Computed values

Within r2SCAN on HSE06 geometries, the Ni_Ti defect in antiferrodistortive strontium titanium oxide (charge -2, spin 1, about C4h symmetry, nucleus: O with 1 Ti at 1.82 Å, 1 Ni at 2.04 Å and 4 Sr at 2.70 to 2.76 Å, 2.04 Å from the atom with the most spin, mean of 6 alike) (remark: some of the distortion may be the host's own) is found to have a quadrupolar coupling constant χ of oxygen-17 of -1.13 MHz and a net spin within the atom's Voronoi cell of 0.045 electrons.
Sb_Ti substitutional defect in amorphous Ti47N33O20 (unweighted average over sites) was studied in DFT (r2SCAN) (remark: not checked against measurements; a learned potential made the glass; some hops differ from the host atom's; only 2 sites gave a value; sites were chosen for an easy hop of the host's atom), where its binding energy of the solute–V_Ti pair at neighbouring sites (positive = bound) equals 0.90 eV.
(Si2O)≡Si• + S near the interface of HfO2/SiO2 on Si(001) (0.6 Å below the upper SiO2/Si(001) interface (interface 1), in the Si) was studied in HISS (remark: one site in one model; a lower structure may be missing; the passivant also bonds to other atoms; its rebonding leaves an atom further out short of a bond; the same calculation in HSE06 missed its lab check), where its Fermi energy relative to the Si VBM at which charge states 0 and -1 are equally stable equals 0.72 eV.
the (100) surface of Si0.5Ge0.5, reconstructed p(2×2) with buckled dimers and initially bare, after adsorbing 3.3 Cl per square nanometre (1.23 nm² supercell) was studied in RPBE//r2SCAN+rVV10 (remark: one random arrangement of the alloy; r2SCAN+rVV10 missed its lab check on level shifts), where its modification-induced vacuum level shift, measured against the potential deep inside the slab equals 0.64 eV.
Within r2SCAN-D4//ωB97X-D3(BJ), the gas-phase ion-pair formation e⁻ + Te(NH2)(NEt2) → Te(NEt2)⁺ + NH2⁻ + e⁻ (remark: not checked against measurements; a ground state's spin is unsure) is found to have a thermochemical onset at 0 K of 8.66 eV.
Within r2SCAN+rVV10//rev-vdW-DF2, the reaction Rh(C2H4)2(acac)* → Rh(CH3C(O)CHC(CH2)O)(C2H4)2* + H* on Rh(100) (acac: acetylacetonate) (remark: the same calculation in rev-vdW-DF2 missed its lab check) is found to have an intrinsic activation energy of the surface step, from the adsorbed reactant of 0.50 eV and an apparent activation barrier, referenced to the gas-phase reactant of -3.24 eV.
Within DD-RSH-CAM, the Hf_Al defect in ordered Ga0.25Al0.75P (P-43m) (ordered phase of the alloy) (remark: this method missed its lab check on levels) is found to have a zero-phonon line energy E_ZPL for capture of a hole by the defect with charge 0 of 1.95 eV, an E_rel (h⁺ capture at q = 0) of 0.11 eV, a PL peak position for radiative hole capture by the 0 charge state of 1.84 eV and an emission linewidth at 300 K for hole capture by the 0 charge state of 0.18 eV.
Adsorbed C* on the (111) facet of cobalt (Fm-3m) (surface: vicinal (332) (unreconstructed), step: B (close-packed, triangular microfacet), terrace width: 11.3 Å, coverage: 1 C/7.3 Å of step, site: mid-terrace fcc hollow, coordination: 3 Co_terrace) was studied in DFT (PBEsol) (remark: not checked against measurements; on a coarse k-mesh; may be a saddle), where its site energy referenced to the most favourable position at the centre of the terrace equals 0.24 eV.
The band of the antisymmetric deformation of CH3 bonded to Si (2 modes per cell) at the reacting site before the step Cl* + SiMe3* → SiMe3Cl (earlier: SiMe3Cl dissociates at its bond to Cl) on bare Mo(110) (1.1 nm² cell) was studied in DFT (PBEsol) (remark: such values missed their lab check in r2SCAN+rVV10), where its harmonic vibrational frequency (intensity-weighted average) equals 1370 1/cm.
The Vac_P–Te_P pair in gallium(III) phosphide (charge 0, atom: Ga with 2 P at 2.40 Å, 1 Ga at 2.61 Å and 1 Te at 2.99 Å, 1.9 Å from the defect) was studied in HSE06 ΔSCF on r2SCAN geometries (remark: such values missed their lab check, which had only other elements; one k-point can split like atoms by about 0.3 eV), where its ΔEB(Ga 2p) relative to the perfect crystal equals 0.03 eV.
Within DFT (r2SCAN), the H_i–Vac_Zn pair in zinc telluride (most favourable atomic arrangement for each defect charge) (remark: not checked against measurements) is found to have a (0/−) CTL above the VBM of 0.06 eV, a pressure dependence of the (0/-1) level above EV, d(ET − EV)/dP of -7 meV/GPa and a pressure derivative of the (0/-1) level depth below the conduction-band minimum of 108 meV/GPa.
Within scalar-relativistic MP2, an isolated pair of neutral Tc and Re atoms (lowest electronic state found, head-on collision, by centre-of-mass energy) (remark: not checked against measurements; lacks spin-orbit coupling, which matters here) is found to have an apsis of the collision at 30 eV of 1.362 angstrom.
An O atom (bonded to 1 In and 2 Ga; 2.83 Å from the defect) at interstitial H (charge -1; as H on metal; nearest metals Ga at 1.5 Å, Ga at 2.6 Å, Ga at 2.7 Å, In at 2.8 Å and Ga at 3.1 Å) in a-InGaO (In:Ga = 1:5) was studied in HSE06 on r2SCAN geometries (remark: such values missed their lab check; a learned potential made the glass; usually not the lowest form at this charge; includes a lasting rearrangement of the glass), where its electric quadrupole coupling constant C_Q of the O-17 nucleus equals 3.28 MHz.
Within ωB97X-D3(BJ), gaseous RuH(hfac)(CO)2⁻ (doublet, anion of: dicarbonyl(hexafluoroacetylacetonato)hydridoruthenium) is found to have a ZPE of 2.481 eV.
Within RPBE, InAs (F-43m) (in tension along [221], other stresses relaxed) is found to have a σ_true (tension, ε = 1%) of 0.71 GPa, a σ_true (tension, ε = 2.5%) of 1.71 GPa, a σ_true (tension, ε = 5%) of 3.26 GPa, a σ_true (tension, ε = 7.5%) of 4.60 GPa, a σ_true (tension, ε = 10%) of 5.73 GPa and a σ_true (tension, ε = 12.5%) of 6.60 GPa.
Within PBEsol ΔSCF on r2SCAN+rVV10 geometries, a surface O atom (bonded to 2 Zr, and to Hf of the adsorbate; 0.1 Å above the adsorbate-free surface's top heavy atom) beside intact adsorbed HfI4 on clean m-ZrO2(-111) (surface coverage 0.75 nm⁻²) (remark: its lab check passed, but had no case like this) is found to have an O 1s BE (vs. E_vac of the adsorbate-free surface, one-point calibration to experiment) of 535.43 eV and an O 1s CLS relative to the substrate component of 0.09 eV.